First-principles data

Q: What does optB88-vdW give for the (10-10) surface of InVC2 in P63mc (5.9 Å film)?
A: The valence band maximum below the vacuum level is 4.93 eV.

Q: What does DFT-PBEsol give for the (11-20) surface of In3GaAlSb5 in R3m (6.8 Å film)?
A: The valence band maximum below the vacuum level is 4.68 eV.

Task: estimate the DFT-PBE result for monoclinic GeSi3 (100) in P2/m (film thickness: 6.4 Å, termination: H).
Answer: valence band maximum below the vacuum level 4.85 eV

Q: What does HSEsol give for trigonal InGaSb2 (11-20) in P3m1 (film thickness 9.1 Å)?
A: The valence band maximum below the vacuum level is 5.20 eV.

Q: What does DFT-PBE give for rhombohedral CdZnO2 (11-20) in R3m (film thickness 6.7 Å)?
A: The valence band maximum below the vacuum level is 5.75 eV.

Task: estimate the HSE06@PBE result for monoclinic Ge2N2O (010) in Cc (film thickness 8.1 Å).
Answer: valence band maximum below the vacuum level 7.48 eV

Task: estimate the DFT-PBE result for rhombohedral InGaAsSb (11-20) in R3m (film thickness 4.4 Å).
Answer: valence band maximum below the vacuum level 5.03 eV

Q: What does rVV10 give for an isolated sheet of orthorhombic tin monoxide in Pmn21 (4 monolayers)?
A: The valence band maximum below the vacuum level is 5.09 eV.
Experimentally, SnO (P4/nmm) has an ionisation energy of 4.65 eV (film, p-type, measured in air, photoelectron spectroscopy in air).

Task: estimate the DFT (LDA) result for rhombohedral SnGe (11-20) in R-3m (film thickness: 4.3 Å, termination: H).
Answer: valence band maximum below the vacuum level 5.07 eV

Task: estimate the DFT (LDA) result for wurtzite cadmium sulfide (11-20) (film thickness 10.3 Å).
Answer: valence band maximum below the vacuum level 6.21 eV
Experiment gives CdS (P63mc) an ionisation energy of 7.21 eV.

Q: What does revPBE+D3(BJ) give for an isolated sheet of trigonal In2SeS in P3m1 (2 monolayers)?
A: The valence band maximum below the vacuum level is 5.66 eV.

Q: What does AM05 give for an isolated sheet of trigonal Ge2Sc2S5 in P-3m1 (2 monolayers)?
A: The valence band maximum below the vacuum level is 5.90 eV.